Simulation summary

Within r²SCAN+rVV10, the band of the symmetric Hf-N stretch of N bonded to two C and Hf (mixed with the rock of CH3 bonded to N; symmetric N-C stretch of CH3 bonded to N; one mode per cell) at the reacting site after the step La-O-H* + Hf(NMe2)4 → La-O-Hf(NMe2)3* + HNMe2 (earlier: LaCp3 binds at O-H and loses Cp as CpH, then H2O replaces the grafted group's Cp with OH, releasing CpH (twice)) on OH-terminated α-cristobalite SiO<sub>2</sub>(101) with 4.9 single Si-OH groups per nm² (1.6 nm² surface cell) (remark: not checked against measurements; other bonds also changed, which the equation doesn't show; the product may have lower forms) is found to have an infrared intensity (per cell, field normal to the surface) of 0.0 km/mol.